Calculated properties

| crystal | symmetry | theory | spin splitting of the valence band [meV] | spin-splitting parameter α of the valence band [eV Å] | magnitude of the conduction-band spin splitting [meV] | spin-splitting coefficient α for conduction electrons [eV Å] |
|---|---|---|---|---|---|---|
| Ca6OSi2 | Fm-3m, #225 | r2SCAN + spin-orbit coupling | 0.00 | 0.00 | 0.00 | 0.00 |
| AgHfS4Sc | Imma, #74 | r2SCAN + spin-orbit coupling | 0.00 | 0.00 | 0.00 | 0.00 |
| RbInSe2 | C2/c | r2SCAN + spin-orbit coupling | 0.00 | 0.00 | 0.00 | 0.00 |
| Br5CdKZn | C2/c, #15 | r2SCAN + spin-orbit coupling | 0.00 | 0.00 | 0.00 | 0.00 |